Computed values

Compound, Space group, Case, Functional, Result
chalcopyrite ZnSiSb₂, -, silicon-site phosphorus (PSi), DD-RSH-CAM, E(+1/0) - E_VBM 0.70 eV; E_CBM - E(+1/0) 0.39 eV; E(0/-1) - E_VBM 0.81 eV; E_CBM - E(0/-1) 0.28 eV
Na3Mg2FeO6, C2/m, -, r²SCAN with spin–orbit coupling, magnetic anisotropy energy density 0.0077 MJ/m³; MCA energy 0.0059 meV per magnetic atom
Mg₂RhGe, P6₃/mmc, -, r2SCAN meta-GGA, visible light transmission (VLT) through a 10 nm film 29 %
Ba₂NiO₄, I4/mmm, -, r2SCAN meta-GGA, Curie transition temperature 354 K
Sr₆Au₂S, Pnnm, 197Au Mössbauer spectrum, r2SCAN meta-GGA, electric quadrupole splitting at the gold nucleus 0.57 mm/s; main component V_zz of the EFG tensor at Au 5.26 ×10²¹ V/m²; η_Q(Au) 0.29
Sr₂NiAu, Amm2, 197Au Mössbauer spectrum, r2SCAN meta-GGA, electric quadrupole splitting at the gold nucleus 2.08 mm/s; main component V_zz of the EFG tensor at Au 17.7 ×10²¹ V/m²; η_Q(Au) 0.83
Sr2PtAu, P4/mmm, 197Au Mössbauer spectrum, r2SCAN meta-GGA, electric quadrupole splitting at the gold nucleus 0.30 mm/s; main component V_zz of the EFG tensor at Au 2.81 ×10²¹ V/m²; η_Q(Au) 0.00
Ni₀.₃₇₅Zn₀.₆₂₅O, P6₃mc, statistically disordered mixed crystal, r2SCAN meta-GGA, average Zn–O bond length 1.97 Å; average Ni–O bond length 1.97 Å
Y₃GeN, Cmcm, -, r2SCAN meta-GGA, NN Y–N separation 2.43 Å; NN Y–Ge separation 2.97 Å
Sr₃Rh₂O₉, R3̄c, -, r2SCAN meta-GGA, T_N 118 K; molecular-field ordering temperature 312 K; paramagnetic Curie temperature θ_p -312 K; energy width of the spin-wave spectrum 50 meV; maximum magnon velocity 23 km s⁻¹; lowest magnon velocity 14 km s⁻¹
Ba₂SrCaAu, P4/mmm, -, r2SCAN meta-GGA, highest NQR transition frequency for Au 81.0 MHz
K₂PtC₂, P3̄m1, -, r²SCAN shifted to the HSE06 gap, direct absorption coefficient at 589 nm 23 per μm
VAu₈, I4/mmm, -, r2SCAN meta-GGA, η_Q(V) 0.01
Zr₂MnRu₅Si₂, P4/mbm, -, r²SCAN with spin–orbit coupling, magnetic anisotropy energy density 0.17 MJ/m³; MCA energy 0.16 meV per magnetic atom
PdAu₂O₄, P4/ncc, 197Au Mössbauer spectrum, r2SCAN meta-GGA, electric quadrupole splitting at the gold nucleus 0.89 mm/s; main component V_zz of the EFG tensor at Au 8.13 ×10²¹ V/m²; η_Q(Au) 0.45
Ca2LaIrO6, P21/c, 193Ir Mössbauer spectrum, r2SCAN meta-GGA, electric quadrupole splitting at the iridium nucleus 3.99 mm/s; main component V_zz of the EFG tensor at Ir 25.8 ×10²¹ V/m²; η_Q(Ir) 0.16